DFT results

| formula | space group | case | theory | effective mass of electrons [m_e] |
|---|---|---|---|---|
| magnesium iodide (MgI2) | P3m1, #156 | 2D sheet, 2 ML | r2SCAN+D3(BJ)+SOC | 0.40 |